1. ZnRh2Nb (Fm-3m, No. 225): HSE06 hybrid DFT density of states within about 0.2 eV of the Fermi level 0.506 states/eV per atom
2. Zn2SnCuO4 (Imm2, No. 44), at a pressure of 8 GPa: DFT-LDA volume 11.0 Å³/atom